DFT results

## cubic ZrCoAs [F-43m, no. 216]
DFT-PBEsol results
mean atomic volume: 16.0 A^3/atom

## tetragonal ZnGa₂Se₄ (zinc gallium selenide) [P-42m, no. 111]
DFT (LDA) results
mean atomic volume: 22.8 A^3/atom